{"formula": "GaHgCsSe3", "sg": "C2/c, #15", "case": "temperature: 300", "xc": "Boltzmann equation in PET-MAD, on a structure that the potential relaxed and DFT didn't", "κC/(κP + κC) at room temperature (phonon BTE, ML potential) [%]": 32.77, "MLIP-BTE ratio of four-phonon to total scattering for heat-conducting modes at room temperature [%]": 14.1, "MLIP-BTE mean free path Λ50 at 50% thermal conductivity accumulation at room temperature [nm]": 15.1, "MLIP lattice thermal conductivity in the a direction at room temperature from the phonon BTE [W/m·K]": 0.61, "lattice thermal conductivity κb at room temperature from BTE calculations with an ML potential [W/m·K]": 0.60, "c-axis phonon thermal conductivity κph at room temperature (Boltzmann transport equation, MLFF) [W/m·K]": 0.28}